Crystal & System & Method & Remark & Result \\
\hline
m-hafnium(IV) oxide & complex of an O interstitial and W on the Hf site (Oᵢ–W(Hf)), charge -1, spin 1/2, about C1 symmetry, nucleus: O with 1 W at 1.96 Å and 3 Hf at 2.18 to 2.83 Å, 1.96 Å from the atom with the most spin & r2SCAN on HSE06 geometries & in a test radical the isotropic part was over 25% off the all-electron value & isotropic hyperfine parameter a for ¹⁷O -4.13 MHz; electron–nuclear dipolar coupling constant T for ¹⁷O (A∥ = A_iso + 2T) -5.97 MHz \\
cubic diindium trioxide & complex of a missing In atom and Zr on the In site (VIn–ZrIn), charge -1, spin 1/2, on the In site with 6 O at a mean 2.18 Å and the In site with 6 O at a mean 2.19 Å, about C1 symmetry, nucleus: In with 6 O at 2.10 to 2.27 Å, 2.22 Å from the atom with the most spin & r2SCAN on HSE06 geometries & this charge is never the stable one; the isotropic part lacks core polarization & A_iso(¹¹⁵In) -79.2 MHz; anisotropic ¹¹⁵In hyperfine interaction constant b (A∥ = a + 2b) -2.75 MHz \\
fourth transition state in the aqueous cleavage of the Si-N bond of Si(NH2)2(OH)-NH2 (a cluster model of silicon nitride) by HO2⁻ (keeping its O-O bond) & 3 further explicit waters, etchant at 1 mol/L, associative path; at this point: Si-N breaks & B3LYP-D4/C-PCM & - & r(Si–N_leaving) 2.810 Å; imaginary frequency magnitude 71 1/cm \\
amorphous ZrSiO4 & reaction Zr-O + NH3 → Zr-NH2 + H-O of one molecule with one Zr-O bond, at one 2.19 Å bond picked as typical, with the attacked Zr bonded to 7 O, and the leaving O to 1 Si and 2 Zr at angles of 102° and 105° to the bond, in the product & r2SCAN+rVV10 & a learned potential made the glass; other bonds change too & interatomic distance from the attacked Zr center to the leaving-group O 3.72 Å; distance of the molecule's nitrogen atom from the attacked zirconium atom 2.17 Å; separation of the migrating hydrogen from the molecule-derived nitrogen 2.80 Å; r(leaving O···transferred H) 0.98 Å \\
α-gallium mononitride & complex of Si on the Ga site and Mn on the Ga site (SiGa–MnGa), charge 0, spin 5/2, about Cs symmetry, nucleus: Ga with 4 N at 1.91 to 1.96 Å, 3.2 Å from the atom with the most spin, mean of 2 alike & r2SCAN on HSE06 geometries & - & ⁶⁹Ga quadrupole coupling constant -10.2 MHz; atomic spin population (Voronoi partitioning) 0.010 electrons \\
rutile germanium(IV) oxide & Mo on the Ge site (MoGe), net spin 0 μB at charge +2 and 1 μB at charge +1 & HISS & such values missed their lab check & emission linewidth at 0 K for electron capture by the +2 charge state 0.60 eV \\
H2O adsorbed on Ru(0001) precovered with 1.9 (Cp) per nm² & 1.59 nm² cell & RPBE//rev-vdW-DF2 & the same calculation in rev-vdW-DF2 missed its lab check on clean surfaces; the clean surface's cell may differ in width & change in adsorbate binding energy from the clean surface (positive = weakened, negative = strengthened) 0.20 eV \\
a-In–Ga–Zn–O with cation ratio In:Ga:Zn = 1:4:1 & O atom (bonded to 3 Ga at 1.87 to 2.09 Å), defect-free, quenched sample 4 & LAK on r2SCAN geometries & such values missed their lab check; a learned potential made the glass & ¹⁷O C_Q 4.84 MHz \\